DFT results

V3Ir3Pt2 in Immm by DFT-r2SCAN → mean Bader atomic volume of vanadium 9.1 Å³, mean Bader atomic volume of iridium 17.3 Å³, mean Bader atomic volume of platinum 16.3 Å³
Ba2AgZn2 in C2/m by DFT-r2SCAN → mean Bader atomic volume of barium 32.4 Å³, mean Bader atomic volume of silver 31.6 Å³, mean Bader atomic volume of zinc 30.9 Å³
Ga₃Ir₄Zr in P4/mmm by DFT-r2SCAN → mean Bader atomic volume of zirconium 11.5 Å³, mean Bader atomic volume of iridium 18.8 Å³, mean Bader atomic volume of gallium 10.6 Å³
PuKCl₅ in C2/c by r2SCAN+U → mean Bader atomic volume of potassium 22.3 Å³, mean Bader atomic volume of plutonium 18.2 Å³, mean Bader atomic volume of chlorine 35.5 Å³
InTi₃B in Pm-3m by DFT-r2SCAN → mean Bader atomic volume of titanium 11.6 Å³, mean Bader atomic volume of indium 29.5 Å³, mean Bader atomic volume of boron 16.4 Å³
Ni₃SiS₄ in C2 by DFT-r2SCAN → mean Bader atomic volume of nickel 12.7 Å³, mean Bader atomic volume of silicon 6.3 Å³, mean Bader atomic volume of sulfur 22.2 Å³
Ag₅Cu₂ in C2/m by DFT-r2SCAN → mean Bader atomic volume of copper 12.5 Å³, mean Bader atomic volume of silver 16.9 Å³
FeNi4Cu3 in I4/mmm by DFT-r2SCAN → mean Bader atomic volume of iron 10.2 Å³, mean Bader atomic volume of nickel 11.2 Å³, mean Bader atomic volume of copper 10.9 Å³
V₂HfNa₃S₆ in C2/m by DFT-r2SCAN → mean Bader atomic volume of sodium 8.8 Å³, mean Bader atomic volume of hafnium 12.1 Å³, mean Bader atomic volume of vanadium 10.5 Å³, mean Bader atomic volume of sulfur 27.7 Å³
Ca(NH2)2 in P21/c by DFT-r2SCAN → mean Bader atomic volume of calcium 12.6 Å³, mean Bader atomic volume of nitrogen 18.1 Å³, mean Bader atomic volume of hydrogen 4.6 Å³
Al₂MoTi₈ in C2/m by DFT-r2SCAN → mean Bader atomic volume of titanium 14.2 Å³, mean Bader atomic volume of molybdenum 26.2 Å³, mean Bader atomic volume of aluminum 22.4 Å³
NpBa₂Tl₃Te₆ in C2/m by r2SCAN+rVV10 → mean Bader atomic volume of thallium 32.8 Å³, mean Bader atomic volume of barium 29.3 Å³, mean Bader atomic volume of neptunium 22.7 Å³, mean Bader atomic volume of tellurium 46.6 Å³